{"compound": "clean Ru(0001) surface versus an a-SiO₂ surface with 4.1 OH groups per nm²", "system": "initial uptake of tricarbonyl(trimethylenemethane)ruthenium after the inhibitor benzenethiol (100 Pa; a layer with a one-molecule gap in each cell wherever it stays), precursor at 10 Pa", "method": "transition-state theory on rev-vdW-DF2//r2SCAN+rVV10 (no better than guessing on published processes)", "remark": "this method missed its lab check on sticking probabilities; first steps on ideal surfaces, not a film's selectivity; one patch of a glass that a learned potential made; the limits are for a further step that takes 1 s or no time; the reference surface relaxed to a lower form; the slab has a lower form; this approach missed its lab check on selectivity; uptake on Ru(0001) may be too high", "lower limit of log10 of the uptake rate on Ru(0001) over that on SiO2 (250 °C)": 7.9, "lower limit of log10 of the uptake rate on Ru(0001) over that on SiO2 (350 °C)": 7.5, "upper limit of log10 of the uptake rate on Ru(0001) over that on SiO2 (250 °C)": 10.3, "upper limit of log10 of the uptake rate on Ru(0001) over that on SiO2 (350 °C)": 11.6}